transition-state theory on ωB97M-V//PBE0-D3(BJ) run on gas-phase reaction B(OtBu)3 → B(OH)(OtBu)2 + Me2C=CH2 (remark: not checked against measurements) finished: log10(k∞/s⁻¹) at 200 °C = -12.0, log10(k∞/s⁻¹) at 300 °C = -7.3, log10(k∞/s⁻¹) at 400 °C = -4.0
PBE0-D3(BJ)//ωB97X-D3(BJ) run on gaseous TiCp, name: (cyclopentadienyl)titanium (remark: not checked against measurements; a ground state's spin is unsure; an electronic state is unsure) finished: vertical electron affinity (VEA) = 0.35 eV
scalar-relativistic CCSD(T) run on isolated Ca⁰–Ca⁰ atom pair, lowest electronic state found, head-on collision, by centre-of-mass energy (remark: not checked against measurements; less sure, as one determinant describes the pair poorly) finished: distance of closest approach at 1 eV = 3.001 Å, distance of closest approach at 10 eV = 1.728 Å
ωB97M-V/SMD//B3LYP-D4 run on the aqueous cleavage of the Hf-O bond of Hf(OH)3-OAl(OH)2(H2O) (a cluster model of doped or mixed HfO2) by HF with H3O⁺, 3 further explicit waters, etchant at 1 mol/L, its parts already together, a path on which the metal first binds the new group (remark: this method missed its lab check; includes the metal's uptake of water; the metal may hold too few waters; forms with a further bridge, which can be much lower, were left out) finished: E_elec(RC) rel. to isolated reactants = -189.5 kJ/mol, Eel(TS1, Hf-F formation) − Eel(separated reactants) = -162.3 kJ/mol, electronic energy of the intermediate (bond intact, new non-water ligand on the metal) relative to separated reactants = -235.6 kJ/mol, electronic energy of TS2 (Hf-O bond cleavage) relative to the separated reactants = -204.3 kJ/mol, ΔEel(separated reactants → product complex) = -223.0 kJ/mol